| Formula | Symmetry | Theory | Result | experiment |
|---|---|---|---|---|
| CsBeUN3 | P21/m | r2SCAN shifted to the HSE06 gap | n(0) 2.36; high-frequency relative permittivity 5.59; refractive index at 589 nm 2.52; long-wavelength Δn 0.466; birefringence (λ = 589 nm) 0.579; Abbe value 9.7 | - |
| hexagonal GaMnNd3S7 | P6_3 | r2SCAN shifted to the HSE06 gap | n(0) 2.51; high-frequency relative permittivity 6.30; refractive index at 589 nm 2.65; long-wavelength Δn 0.025; birefringence (λ = 589 nm) 0.048; Abbe value 12 | - |
| lanthanum dititanate pyrochlore | - | r2SCAN shifted to the HSE06 gap | n(0) 2.22; high-frequency relative permittivity 4.94; refractive index at 589 nm 2.30; Abbe value 22; E_onset (direct absorption, α = 1/μm) 4.45 eV; theoretical onset–gap separation (E_onset − E_gap) 0.02 eV | - |
| Tl3Fe2S4 | Pnma | r2SCAN shifted to the HSE06 gap | n(0) 2.75; high-frequency relative permittivity 7.56; refractive index at 589 nm 3.21; long-wavelength Δn 0.231; birefringence (λ = 589 nm) 0.430; E_onset (direct absorption, α = 1/μm) 2.20 eV | - |
| orthorhombic silicon diselenide | Ibam | r2SCAN+rVV10 shifted to the HSE06 gap | n(0) 2.28; high-frequency relative permittivity 5.21; refractive index at 589 nm 2.39; long-wavelength Δn 0.257; birefringence (λ = 589 nm) 0.284; Abbe value 17 | - |
| C2H10GaN | C2/c | r2SCAN+rVV10 shifted to the HSE06 gap | n(0) 1.62; high-frequency relative permittivity 2.61; refractive index at 589 nm 1.64; long-wavelength Δn 0.026; birefringence (λ = 589 nm) 0.028; Abbe value 42 | - |
| tetragonal PbRbIBr2 | P4/mbm | r2SCAN shifted to the HSE06 gap with spin–orbit coupling | n(0) 2.23; high-frequency relative permittivity 4.99; refractive index at 589 nm 2.54; long-wavelength Δn 0.364; birefringence (λ = 589 nm) 0.743; E_onset (direct absorption, α = 1/μm) 1.38 eV | - |
| monoclinic Co3Rb2F8 | C2/m | r2SCAN+U shifted to the HSE06 gap | n(0) 1.45; high-frequency relative permittivity 2.11; refractive index at 589 nm 1.46; long-wavelength Δn 0.013; birefringence (λ = 589 nm) 0.014; Abbe value 76 | - |
| triclinic C10H4Cl5NO2S | P-1 | r2SCAN+rVV10 shifted to the HSE06 gap | n(0) 1.87; high-frequency relative permittivity 3.50; refractive index at 589 nm 1.95; long-wavelength Δn 0.284; birefringence (λ = 589 nm) 0.372; Abbe value 14 | - |
| orthorhombic calcium zirconate | Cmcm | r2SCAN shifted to the HSE06 gap | n(0) 2.00; high-frequency relative permittivity 3.99; refractive index at 589 nm 2.03; long-wavelength Δn 0.096; birefringence (λ = 589 nm) 0.104; Abbe value 38 | CaZrO3 (orthorhombic perovskite, Pnma): refractive index 2.06 (at 589 nm, greatest principal value) |
| monoclinic PuFr5O6 | C2/m | r2SCAN+rVV10 shifted to the HSE06 gap | n(0) 1.99; high-frequency relative permittivity 3.96; refractive index at 589 nm 2.06; long-wavelength Δn 0.030; birefringence (λ = 589 nm) 0.034; Abbe value 17 | - |
| monoclinic C2H5Cu2N5O5S | P2_1/c | r2SCAN+rVV10 shifted to the HSE06 gap | n(0) 1.81; high-frequency relative permittivity 3.27; refractive index at 589 nm 1.87; long-wavelength Δn 0.221; birefringence (λ = 589 nm) 0.261; Abbe value 15 | - |